r²SCAN+rVV10 gives Au2 Cl4 Mg1 (C2/m, #12) a volume of 22.7 Å³/atom.
DFT-PBE gives Al1 Cu2 Li2 Sc1 (P3m1, #156) a density of 3.74 g/cm³, an energy above competing phases of 31 meV/atom, a cohesive energy of 3.22 eV/atom and a states at Fermi level of 0.48 per eV per atom.
r²SCAN+rVV10 gives Cs2LiCo(CN)6 (Fm-3m) (no spin) a bulk modulus of 32 GPa.
optB86b-vdW gives NbSeS (R3m) a density of 5.46 g/cm³ and a states at Fermi level of 0.95 per eV per atom.